Computed values

bare bixbyite In2O3(111), I atom (bonded to 2 In of the surface) of reacted SiH2I2 (split into H2ISi (on O) and I (on In)), coverage 0.56 per nm² / PBEsol ΔSCF on r2SCAN+rVV10 geometries (remark: its lab check passed, but had no case like this; other products may be lower) / I 3d5/2 core ionization energy (relative to the vacuum level of the surface with no adsorbate, calibrated using one experimental peak): 624.62 eV
Al$_2$O$_3$ on SiO$_2$ (both amorphous), Al atom (bonded to 3 O at 1.79 to 1.89 Å and 1 Al at 2.73 Å; 1.5 Å from the defect's centre; 2.1 Å into the amorphous Al2O3 from the interface) at an O vacancy (charge 0; 2.6 Å into the amorphous Al2O3 from the interface) in a stack / PBEsol ΔSCF on HSE06 geometries (remark: atoms' shifts narrowly missed their lab check; one small model of the interface; the frozen core made Al's shifts 12% off in test molecules) / Al 2p chemical shift from the average binding energy in the bulk-like region of the amorphous Al$_2$O$_3$ in the absence of the defect: -0.81 eV / aluminum 2p chemical shift excluding final-state screening, referred to the average photoemission line inside the amorphous Al$_2$O$_3$ film without the defect: -0.29 eV / Al 2p final-state shift, referenced to the mean peak position in the interior of the pristine amorphous Al$_2$O$_3$: -0.52 eV
Ti(CH$_3$)Cl$_3$ surface species on the silicon termination of C54-TiSi$_2$(111) with N(CH$_3$)$_2$ preadsorbed at an areal density of 3.7 nm⁻², 1.36 nm² cell / optB88-vdW//rev-vdW-DF2 (remark: the same calculation in rev-vdW-DF2 missed its lab check on clean surfaces) / binding energy to the surface (negative if bound): -0.74 eV
abstraction reaction In(CH$_3$)$_3$ + CF$_3$ → In(CH$_2$)(CH$_3$)$_2$ + CHF$_3$ in the gas phase / ωB97M-V//ωB97X-D3(BJ) / ΔH of reaction at 298 K: -26.3 kJ mol⁻¹ / ΔG$_{rxn}$ (100 °C, 1 bar): -26.9 kJ mol⁻¹ / ΔG$_{rxn}$ (200 °C, 1 bar): -27.5 kJ mol⁻¹ / ΔG$_{rxn}$ (300 °C, 1 bar): -28.2 kJ mol⁻¹ / ΔG$_{rxn}$ (400 °C, 1 bar): -29.0 kJ mol⁻¹